[rev-vdW-DF2] Ta3Al4 [Immm] (remark: doubtful: it includes the strain energy of another functional's geometry): heat of formation = -0.16 eV/atom
[r2SCAN+D3(BJ)] Rb2SiH6 [Fm-3m]: heat of formation = -0.28 eV/atom
[SevenNet-0 (machine-learned potential)] IrMn5 [Amm2] (remark: doubtful: it relaxed to a cell whose proportions differ from the given one's by over 8%): heat of formation = -0.09 eV/atom
[PBEsol] WIrO4 [I41md]: heat of formation = -1.38 eV/atom
[LDA] CaZrO3 [R-3c] (remark: doubtful: it includes the strain energy of another functional's geometry): heat of formation = -3.65 eV/atom; vs lab value: CaZrO3 (Pnma): formation enthalpy = -1766.9 kJ/mol (298 K)
[MACE-MPA-0 (machine-learned potential)] CaSiSe3 [Pm-3m]: heat of formation = -0.59 eV/atom
[PBEsol] Ni2LaCaSi4 [Amm2]: heat of formation = -0.76 eV/atom
[SOGGA11] ZnHgSSe [P2/m]: heat of formation = -0.23 eV/atom
[HSE06] InNa2H5 [P4/mmm]: heat of formation = 0.09 eV/atom
[r2SCAN] CsBaP [F-43m]: heat of formation = -0.71 eV/atom
[HSE06] NiRhP [P4/nmm] (remark: doubtful: it includes the strain energy of another functional's geometry): heat of formation = -0.85 eV/atom
[PET-OMat-S (machine-learned potential)] Pd2Hf2SiGe3 [Amm2]: heat of formation = -0.42 eV/atom